Simulation summary

Sr-Mo co-doped m-HfO2 (P21/c), 3.12 cat% Sr and 3.12 cat% Mo, σ = 0, single SQS configuration, Hf30SrMoO64 | r2SCAN (remark: not checked against measurements) | one third of the trace of the optical dielectric tensor: 4.67
amorphous indium gallium zinc oxide with an atomic ratio of In:Ga:Zn = 3:1:1, O atom (bonded to 3 In and 1 Ga at 1.89 to 2.35 Å), quenched sample no. 7, free of defects | LAK on r2SCAN geometries (remark: such values missed their lab check; a learned potential made the glass) | C_Q(¹⁷O): -1.90 MHz
As2Se3 in the amorphous state, reaction As-As + H2 → As-H + H-As of one molecule with one As-As bond, at one 2.54 Å bond picked for a low product, with the attacked As bonded to 2 Se and 1 As, and the leaving As to 2 Se and 1 As at angles of 84° and 114° to the bond | PBE0-D3(BJ) on r2SCAN+rVV10 geometries (remark: barely checked against measurements; a learned potential made the glass; probably about 0.2 eV too low, to judge by coupled cluster on molecules; a higher saddle may lie on the way) | transition-state energy relative to the gas-phase molecule and pristine glass: 2.05 eV | activation energy Ea from the lowest-energy pre-reaction state at the bond: 2.05 eV
stibnite Sb2S3 in Pnma, Sb-site Sc (ScSb), at the 4c position, 5 × S at ⟨d⟩ = 2.70 Å | DD-RSH-CAM | d_min(Sc–S), q = +2: 2.53 angstrom | off-center distance of the Sc dopant, charge state +2: 0.70 angstrom | d_min(Sc–S), q = 0: 2.42 angstrom | off-center distance of the Sc dopant, charge state 0: 0.23 angstrom | d_min(Sc–S), q = -2: 2.49 angstrom | off-center distance of the Sc dopant, charge state -2: 0.10 angstrom
gaseous TeH(OtBu), name: (tert-butoxo)hydridotellurium | ωB97M-V//ωB97X-D3(BJ) (remark: not checked against measurements) | ionization energy without geometry relaxation: 8.30 eV | adiabatic electron affinity: 0.75 eV | VDE of the anion: 1.92 eV
ZnO, interstitial N atom (N_i), defect conc. 1E20/cm3, q = +1, 2 unpaired e⁻, excl. free-carrier scattering | r2SCAN + T-matrix and Boltzmann transport (remark: this method missed its lab check on dopants that give free carriers; the defect's scattering is probably a little low; leaves out scattering by the defect's spin or reorientation; the longest shear waves are probably too slow; rough, as an atom is too loosely held to be harmonic) | average phonon-defect scattering rate at 0.5 THz due to force-constant changes only: 0.023 ns⁻¹ | average phonon-defect scattering rate at 1 THz due to force-constant changes only: 0.30 ns⁻¹
amorphous indium gallium zinc oxide with an atomic ratio of In:Ga:Zn = 1:4:1, Ga atom (bonded to 5 O; 3.23 Å from the defect) at an O vacancy (charge +2; the missing O was bonded to 1 In, 1 Ga and 1 Zn; nearest metals Ga at 2.4 Å, Zn at 2.6 Å, In at 2.6 Å, Ga at 2.8 Å and Ga at 2.9 Å) | r2SCAN (remark: such values missed their lab check; a learned potential made the glass) | ⁷¹Ga quadrupolar coupling constant C_Q: 12.5 MHz | η (EFG): 0.52
reaction AlH(CH3)2* → AlH(CH3)* + CH3* on Al-terminated γ-TiAl(110) precovered with 3.7 CH3CH(CH3)O per nm², in-plane cell area 1.37 nm² | RPBE//rev-vdW-DF2 (remark: the layer rearranges into a higher form than its reference, and a lower one may exist; the search may have missed a lower arrangement of the layer; the barrier may be far too high, as the top wasn't joined to the reactant; any barrier to entering the layer is left out; no saddle, as the path falls straight to the products; further bonds break past the saddle) | energy of the highest point on the proposed path relative to the gas-phase reactant: 0.79 eV
amorphous Ga-Zn mixed oxide with a molar Ga-to-Zn ratio of 1:2, Zn atom (bonded to 3 O; to 4 O without the defect; 1.74 Å from the defect) at an O vacancy (charge 0; the missing O was bonded to 1 Ga and 2 Zn; nearest metals Zn at 1.3 Å, Ga at 1.6 Å, Zn at 1.7 Å, Zn at 3.4 Å and Ga at 3.5 Å) | r2SCAN (remark: not checked against measurements; a learned potential made the glass; with the core hole its sign may differ) | Zn 1s BE shift (initial state only) vs. mean Zn BE of the defect-free film: 0.79 eV | initial-state ΔBE(Zn 1s) vs. the same atom without the defect: 0.90 eV
cubic BaZrO3 in Pm-3m, cubic perovskite, uniaxial tensile stress along [111], all other stress components zero | r2SCAN (remark: past the first instability in r2SCAN) | volume change at 37.5% tensile strain: 20.6 % | volume change at 40% tensile strain: 22.3 % | volume change at 42.5% tensile strain: 24.1 % | volume change at 45% tensile strain: 26.0 % | volume change at 47.5% tensile strain: 27.9 % | volume change at 50% tensile strain: 29.8 %
O vacancy with added F near the Al2O3/Ge(001) interface, 0.4 Å into the amorphous Al2O3 from interface 1, the upper (001) face of germanium against Al2O3 | HSE06 (remark: one site in one model; includes a wider rearrangement of the stack; its depth differs with its charge; not checked against measurements) | binding energy of F relative to an interstitial F 5.1 Å into the amorphous Al2O3, EF at the conduction-band minimum of Ge (positive = bound): 0.59 eV
the gas-phase ion-pair formation e⁻ + Mg(OH)(hfac) → Mg(hfac)⁺ + OH⁻ + e⁻, hfac: hexafluoroacetylacetonato | ωB97M-V//ωB97X-D3(BJ) (remark: not checked against measurements) | thermodynamic energy threshold E_thr at 0 K: 9.81 eV
amorphous Ga-Zn mixed oxide with a molar Ga-to-Zn ratio of 1:1, O atom (bonded to 2 Ga and 2 Zn; 3.93 Å from the defect) at interstitial H (charge -1; as H on metal; nearest metals Zn at 1.6 Å, Zn at 1.8 Å, Ga at 3.1 Å, Ga at 3.2 Å and Zn at 3.3 Å) | HSE06 on r2SCAN geometries (remark: such values missed their lab check; a learned potential made the glass; usually not the lowest form at this charge) | C_Q(¹⁷O): 3.40 MHz
planar-constrained hexagonal h-GaN with 16.7% of the cations replaced by Zn and 16.7% by Ti, wz (0001) in-plane lattice, ε∥ = -2%, 1 SQS, Ga32Zn8Ti8N48 | r2SCAN (remark: not checked against measurements) | cell parameter a: 3.152 angstrom | cell length c: 5.275 angstrom
(10-10) face of GaN with all outermost Ga singly NH2-terminated and all outermost N singly H-terminated, reaction NH2* + HCOOH → O2CH* + NH3 (surface group's replacement), in-plane supercell area of 0.99 nm² | rev-vdW-DF2//r2SCAN+rVV10 (remark: not checked against measurements; a barrierless path may exist; a higher saddle may lie on the way; the saddle covers only a later part of the step; the saddle covers only part of the step) | E(TS) − E(adsorbed products): 0.58 eV
cubic Ni in Fm-3m, free-standing [110] NW (diameter 0.46 nm), 4-atom repeat unit | PBEsol | average change in bond distances from the unrelaxed bulk cut to the optimized geometry: -2.9 % | largest center-to-center distance between atoms across the nanowire: 3.3 angstrom